Hg3Sb2 (space group Pn-3m), at the lattice parameters of Cd3Sb2
functional: PBE
remark: doubtful
electronic density of states near the Fermi level (within about 0.2 eV): 0.435 states/eV per atom

PdNi6Al (space group P4/mmm)
functional: PBEsol
electronic density of states near the Fermi level (within about 0.2 eV): 1.291 states/eV per atom
spin polarization near the Fermi level: -58.02 %
largest atomic spin magnetic moment: 0.502 Bohr magnetons

ZrRh3 (space group Pm-3m), at the lattice parameters of VRh3
functional: PW91
electronic density of states near the Fermi level (within about 0.2 eV): 0.760 states/eV per atom
⟨v_F⟩: 4.971 10⁵ m/s

MoReS4, two-dimensional structure, in-plane ε_xx = ε_yy = +2.4%
functional: PBE
electronic density of states near the Fermi level (within about 0.2 eV): 0.558 states/eV per atom
strain energy: 7.381 meV per atom
average in-plane stress σ_2D (+ tensile, − compressive): 1.423 N/m

PtPdSi2 (space group Pmc21), [001] axis strained by +2%, remaining dimensions unchanged
functional: revTPSS
electronic density of states near the Fermi level (within about 0.2 eV): 0.250 states/eV per atom

SbVO4 (space group Cmmm)
functional: revPBE
electronic density of states near the Fermi level (within about 0.2 eV): 0.452 states/eV per atom
spin polarization near the Fermi level: 82.15 %
largest atomic spin magnetic moment: 1.682 Bohr magnetons

InAl2 (space group Cmcm)
functional: vdW-DF-cx
electronic density of states near the Fermi level (within about 0.2 eV): 0.425 states/eV per atom

SrAl4 (space group I4/mmm), -1.5% uniaxial strain along [001]
functional: r2SCAN
electronic density of states near the Fermi level (within about 0.2 eV): 0.234 states/eV per atom

TiCuW2 (space group R3m)
functional: PBEsol
electronic density of states near the Fermi level (within about 0.2 eV): 1.071 states/eV per atom
Drude plasma energy ħω_p averaged over directions: 4.862 eV
in-plane Drude plasma frequency: 5.490 eV
intraband plasma frequency ω_p (E ∥ c): 3.260 eV
bulk resistivity × MFP, directional mean: 7.952 10⁻¹⁶ Ω m²
basal-plane ρλ: 6.382 10⁻¹⁶ Ω m²

ZnSnPBi (space group Pmm2)
functional: r2SCAN
electronic density of states near the Fermi level (within about 0.2 eV): 0.145 states/eV per atom

rock-salt LaSe (space group Fm-3m)
functional: PW91+SOC
electronic density of states near the Fermi level (within about 0.2 eV): 0.649 states/eV per atom
⟨v_F⟩: 6.334 10⁵ m/s

EuGaAl3 (space group I-4m2), (001) biaxial strain, ε = +2%
functional: LAK
remark: doubtful
electronic density of states near the Fermi level (within about 0.2 eV): 0.301 states/eV per atom
spin polarization near the Fermi level: 31.19 %

Li2FeTe2 (space group P-4m2), (001) biaxial strain, ε = -0.5%
functional: PBE
remark: not the ground state
electronic density of states near the Fermi level (within about 0.2 eV): 0.834 states/eV per atom
spin polarization near the Fermi level: -96.82 %
largest atomic spin magnetic moment: 3.324 Bohr magnetons
strain energy: 0.180 meV per atom
average in-plane normal stress (+ tensile, − compressive): -0.224 GPa

InBSb2 (space group R3m)
functional: r2SCAN
electronic density of states near the Fermi level (within about 0.2 eV): 0.139 states/eV per atom

η-Cu2In (space group P63/mmc), at the lattice parameters of Ni2In
functional: PW91
electronic density of states near the Fermi level (within about 0.2 eV): 0.168 states/eV per atom

SnPb4Se5 (space group I-4m2), on the lattice of ZnPb4Se5
functional: r2SCAN
electronic density of states near the Fermi level (within about 0.2 eV): 0.149 states/eV per atom

TiTa2N3 (space group I4/mmm)
functional: rSCAN
electronic density of states near the Fermi level (within about 0.2 eV): 0.420 states/eV per atom

Lu3AlN (space group Pm-3m)
functional: MS2
electronic density of states near the Fermi level (within about 0.2 eV): 0.365 states/eV per atom

Ni2Pt2GeSi3 (space group Pm), uniaxial [010] strain of +0.8%
functional: RPBE
remark: doubtful: the k-mesh, or the interpolation on it, may be too coarse
electronic density of states near the Fermi level (within about 0.2 eV): 0.304 states/eV per atom

HMnSe2 (space group Cmcm)
functional: LDA
electronic density of states near the Fermi level (within about 0.2 eV): 0.501 states/eV per atom
spin polarization near the Fermi level: 6.76 %
largest atomic spin magnetic moment: 3.713 Bohr magnetons

Ca2CdSnS4 (space group P4/mmm)
functional: PW91
electronic density of states near the Fermi level (within about 0.2 eV): 0.086 states/eV per atom

TiSnS3Se, two-dimensional structure
functional: LDA
electronic density of states near the Fermi level (within about 0.2 eV): 0.190 states/eV per atom

PtNiSi (space group I-4m2)
functional: WC
electronic density of states near the Fermi level (within about 0.2 eV): 0.500 states/eV per atom
⟨v_F⟩: 5.729 10⁵ m/s

TiVO3 (space group R3c), at the lattice parameters of CrVO3
functional: PBEsol
electronic density of states near the Fermi level (within about 0.2 eV): 0.499 states/eV per atom
spin polarization near the Fermi level: 60.93 %
largest atomic spin magnetic moment: 0.906 Bohr magnetons